Q: What does rev-vdW-DF2 give for a monolayer of HfSe$_2$ atop a polar Al$_2$Se$_3$ monolayer isostructural with α-In$_2$Se$_3$ (1×1-on-1×1 heterostructure, misfit strain in the polar layer, its tetrahedral side in contact, its dipole directed toward HfSe$_2$) (remark: not checked against measurements; rough, as the gap is nearly or fully closed)?
A: The valence band offset (HfSe$_2$ VBM minus polar-layer VBM) is -0.492 eV, the top of the HfSe$_2$ valence band referred to the vacuum level under the polar layer is -7.053 eV, the CB offset of HfSe$_2$ measured from the polar layer's CB edge is -1.624 eV and the E$_{CBM}$(HfSe$_2$) − E$_{vac}$(below the polar layer) is -6.558 eV.

Q: What does r²SCAN give for a Zn atom (bonded to 3 O; to 4 O without the defect; 2.88 Å from the defect) at an O vacancy holding one H (charge -1; as H on metal; the missing O was bonded to 1 Ga and 3 Zn; nearest metals Zn at 1.5 Å, Ga at 1.7 Å, Zn at 2.0 Å, Zn at 2.3 Å and Ga at 3.4 Å) in amorphous phase of In-Ga-Zn-O with 1:3:6 cation stoichiometry (remark: such values missed their lab check; a learned potential made the glass; metals trap two of the electrons, and in HSE06 such forms are almost never as stable as charge +1)?
A: The zinc-67 quadrupolar coupling C_Q is 47.3 MHz and the electric field gradient asymmetry parameter is 0.28.

Task: estimate the r²SCAN+rVV10 result for the reaction As-As + H2 → As-H + H-As of one molecule with one As-As bond in As$_2$Se$_3$ glass (at one 2.54 Å bond picked as typical, with the attacked As bonded to 2 Se and 1 As, and the leaving As to 2 Se and 1 As at angles of 86° and 96° to the bond, in the product) (remark: a learned potential made the glass).
Answer: attacked arsenic to leaving arsenic distance 3.34 Å, distance from the molecule-derived attacking H to the attacked As site 1.54 Å, d(H_attacking–H_transferred) 3.95 Å and distance of the transferred hydrogen atom from the leaving arsenic atom 1.53 Å

Q: What does ωB97M-V//ωB97X-D3(BJ) give for the gas-phase dissociative electron attachment e⁻ + PMe2(NEtMe) → PMe2⁻ + NEtMe (remark: not checked against measurements)?
A: The reaction threshold energy from thermochemistry at 0 K is 2.36 eV.

Task: estimate the LAK + Landauer transport result for oxygen interstitial in an asymmetric Σ27 CSL boundary of fcc iridium, misorientation angle 35.4°, boundary planes (1 $\bar{4}$ 1)/($\bar{1}$1 $\bar{4}$ 5) (rank 112 among 123 sites, lowest MLIP energy first, solute density 1.06 nm⁻²) (remark: the same calculation in r2SCAN missed its lab check on pure metals' clean boundaries).
Answer: added area-specific resistance vs. the undoped boundary 0.116 fΩ m², RA product 0.765 fΩ m², mean probability of electron backscattering into the (1 $\bar{4}$ 1) grain for incidence from that grain 60.9 %, mean probability of electron backscattering into the ($\bar{1}$1 $\bar{4}$ 5) grain for incidence from that grain 60.1 % and Landauer conductance per unit area 0.7910 ×10¹⁵ S/m²

Task: estimate the DD-RSH-CAM result for a Ba atom occupying an In lattice site ($\mathrm{Ba_{In}}$) in c-indium oxide (lattice site of multiplicity 8 and Wyckoff letter a, bonded to 6 O, bond lengths averaging 2.18 Å) (remark: a lower state may be missing; a further charge may be stable; this method missed its lab check).
Answer: most positive thermodynamically stable charge state 1 e

Q: What does r²SCAN+rVV10 give for the reaction Si-O + H2 → Si-H + H-O of one molecule with one Si-O bond in densified a-SiO$_2$ (site selected as typical, Si–O distance 1.63 Å, first shell of 4 O for the attacked Si and 2 Si for the leaving O, Si–O–Si = 131°) (remark: the glass is a bond-switching model; a higher saddle may lie on the way)?
A: The calculated zone-centre energy gap of the cell at the reaction's saddle point is 5.24 eV.

Task: estimate the LAK on r²SCAN geometries result for an O atom (neighbours Ga at 1.89 Å (which has 5 O), Zn at 2.01 Å (4 O), In at 2.20 Å (5 O), In at 2.21 Å (5 O); 2.87 Å from the defect) at an O vacancy with one H 2.9 Å away (charge 0; as H on metal; the missing O was bonded to 3 In; the metals nearest to the vacant site are In at 2.1 Å, In at 2.5 Å, In at 2.6 Å, Ga at 2.7 Å and Ga at 3.1 Å) in amorphous In-Ga-Zn oxide (In:Ga:Zn = 2:1:3) (remark: not checked against measurements; a learned potential made the glass; the structure isn't a minimum in HSE06; it may ionize in a larger cell; this form is never the stable one in HSE06).
Answer: ¹⁷O isotropic hfcc -62.1 MHz, ¹⁷O hyperfine principal value (smallest in magnitude) -51.3 MHz, intermediate-magnitude principal value of the ¹⁷O hyperfine tensor -51.7 MHz and ¹⁷O hyperfine tensor eigenvalue of greatest magnitude -83.3 MHz

Task: estimate the r²SCAN+rVV10 result for calcium and hafnium co-doped Al$_{0.67}$Sc$_{0.33}$N, hexagonal BN-like polymorph with planarity enforced, 4.17% and 4.17% of cation sites respectively (unstressed, disorder represented by a single Al$_{28}$Sc$_{16}$Hf$_2$Ca$_2$N$_{48}$ quasirandom cell) (remark: not checked against measurements).
Answer: ΔE relative to wurtzite 56.9 meV per formula unit

Task: estimate the rev-vdW-DF2 on r²SCAN+rVV10 geometries result for one triplet O2 molecule in ZrSiO$_4$ glass (deepest energy well in a single cell, centered 2.75 Å from the closest atom of the undisturbed matrix, with a closest O–O contact of 2.85 Å) (remark: not checked against measurements; a learned potential made the glass; the search can miss sites where the gas takes an electron or reacts).
Answer: incorporation energy relative to the isolated gas species (negative if bound) -0.17 eV

Q: What does HSE06 give for the B-F pair ($\mathrm{B_{Si}}$–$\mathrm{F_{O}}$) in tetragonal hafnium silicate [I4$_1$/amd] (charge -1, spin 1/2, about Cs symmetry, nucleus: O with 1 Si at 1.65 Å and 2 Hf at 2.10 to 2.11 Å, 2.66 Å from the atom with the most spin) (remark: this charge is never the stable one)?
A: The smallest-magnitude principal value of the ¹⁷O hyperfine tensor is -57.4 MHz, the intermediate-magnitude principal value of the ¹⁷O hyperfine tensor is -57.7 MHz, the ¹⁷O A-tensor eigenvalue of largest magnitude is -79.1 MHz and the core-polarization contribution to the ¹⁷O isotropic hyperfine coupling constant is 4.50 MHz.

Task: estimate the r²SCAN on r²SCAN+rVV10 geometries result for intact adsorbed SiF4 on bare, unpassivated ($\bar{1}$11) surface of the monoclinic polymorph of ZrO$_2$ (adsorption density 0.75 nm⁻²) (remark: at best metastable, as a reacted form is lower).
Answer: vacuum level with the adsorbate relative to that of the adsorbate-free surface 0.68 eV

Q: What does binary-encounter-Bethe (BEB) theory on G0W0 levels//ωB97X-D3(BJ) give for gaseous BEt2 (name: diethylboron) (remark: not checked against measurements)?
A: The E(σ$_{max}$) for electron-impact ionization is 70 eV.

Task: estimate the DD-PBE0 result for interstitial H in amorphous In-Si-Zn oxide (In:Si:Zn = 3:1:2) (145-atom sample no. 5) (remark: a learned potential made the glass; not checked against measurements).
Answer: level depth E$_C$ − ε(+1/-1) with each charge at its own most stable site (charge -1 limited to the hydride form) -0.34 eV and E$_{CBM}$ − ε(+1/-1), each charge state in its own ground-state site 0.04 eV

Q: What does PBE0-D3(BJ)/SMD//B3LYP-D4 give for V-O bond breaking by HF(aq) in V$_2$O$_5$ modeled as a VO(OH)$_2$-OVO(OH)$_2$ cluster (alternative path (not the lowest found) with the incoming ligand adding to the metal first, 3 extra explicit waters, 1 M etchant) (remark: this method missed its lab check; the metal has fewer neighbors than in many solids, so may react far more easily than its film; the metal may hold too few waters; ωB97M-V's barriers on metals are below measured ones; forms with a further bridge, which can be much lower, were left out)?
A: The free energy of activation ΔG$_{act}$ (25 °C, max. rise from reactants or any prior minimum) is 63.4 kJ/mol.

Task: estimate the r²SCAN+rVV10 result for a gain peak (mostly the S-H stretch of weakly hydrogen-bonded SH bonded to three Zn) in the infrared difference spectrum (after less before, reacting groups only, field normal to the surface, 20 cm-1 line width) of the step S-H* + HfCl4 → S-HfCl3* + HCl on H$_2$S-covered zinc-blende ZnS(110) (one molecule per topmost Zn, degree of dissociation into SH and H equal to 1/3) (A$_{cell}$ = 1.2 nm²) (remark: not checked against measurements; the product may have lower forms).
Answer: increase in infrared intensity per cell (equivalent single line of the same height) 18 km/mol

Q: What does r²SCAN+rVV10 give for a W atom occupying a Ge lattice site ($\mathrm{W_{Ge}}$) in triclinic Ge$_4$SeS$_3$ [P$\bar{1}$] (ordered alloy, Wyckoff position 2i, coordinated by 3 S at an average distance of 2.44 Å) (remark: the spin is unsure)?
A: The W local moment for q = -1 (PAW sphere) is 0.83 μ_B.

Q: What does r²SCAN give for a Ga atom (bonded to 5 O at 1.86 to 2.08 Å) (the lower in coupling of 2 such) in amorphous In-Ga oxide (In:Ga = 1:1) (defect-free, quenched sample 6) (remark: such values missed their lab check; a learned potential made the glass)?
A: The gallium-71 quadrupolar coupling C_Q is -11.5 MHz and the electric field gradient asymmetry parameter is 0.49.

Task: estimate the PBEsol on r²SCAN geometries result for platinum interstitial in amorphous W$_2$C (starting positions at the largest voids, after relaxation, mean over sites) (remark: the same calculation in r2SCAN missed its lab check; a learned potential made the glass; an estimate, as the glass settled further at some sites; single hops understate the barrier to diffusion).
Answer: solution energy at the saddle point of the lowest-barrier hop, relative to bulk Pt 2.82 eV

Q: What does harmonic transition-state theory on r²SCAN+rVV10//rev-vdW-DF2 give for the elementary step Si$_3$H$_8$* → SiH$_3$SiH$_2$SiH$_2$* + H* on Mo$_3$Si(110) (Si termination) with CO pre-adsorbed at 3.0 per nm² (lateral cell area: 1.35 nm²) (remark: the same calculation in rev-vdW-DF2 missed its lab check on clean surfaces' barriers; it may split as it lands)?
A: The log10 k$_{fwd}$ (s⁻¹) at 200 °C is 11.0, the log10 k$_{fwd}$ (s⁻¹) at 300 °C is 11.5 and the log10 k$_{fwd}$ (s⁻¹) at 400 °C is 11.8.

Task: estimate the r²SCAN+rVV10 result for an O atom (in CH2O; bonded to C, and to 2 Ta of the surface) of the adsorbed product of the step OMe* → H2C=O* + H* (earlier: OMe is adsorbed alone) on bare Ta(110) slab (adsorption density 0.81 nm⁻²) (remark: the product may have lower forms).
Answer: bond length d(O-C) 1.48 Å, d$_{min}$(O_ads–Ta_surf) 2.08 Å, maximum bond length r$_{max}$(O–Ta_surf) 2.16 Å and height above the topmost non-hydrogen atom of the adsorbate-free surface 1.5 Å

Task: estimate the G0W0@ωB97X-D3(BJ)//ωB97X-D3(BJ) result for gaseous SiEt4 (name: tetraethylsilane) (remark: not checked against measurements).
Answer: binding energy of occupied level 11, counted from the highest, with levels of like energy grouped 20.5 eV, binding energy of occupied level 12, counted from the highest, with levels of like energy grouped 23.8 eV and binding energy of occupied level 13, counted from the highest, with levels of like energy grouped 24.3 eV

Task: estimate the r²SCAN on r²SCAN+rVV10 geometries result for intact adsorbed ZrCl4 on bare Co(0001) slab (adsorption density 1.19 nm⁻²).
Answer: electron work function (EWF) with adsorbate 4.73 eV

Task: estimate the r²SCAN result for the recoil ejection of Cu from the surface of copper (111) (clean starting surface, added hydrogen coverage 1.5 nm⁻²) (outward normal recoil of Cu (9 Cu-Cu, 1 Cu-H surface bonds, depth 0.96 Å below the top atom), cell area 0.66 nm², 0 K).
Answer: mean copper-copper bond length to the surface before the kick 2.53 Å, Cu–H bond length to the surface before the recoil 1.74 Å, initial Bader charge of the Cu recoil atom 0.07 e, avg. Bader charge (bonded Cu neighbors, pre-kick) 0.01 e and avg. Bader charge (bonded H neighbors, pre-kick) -0.27 e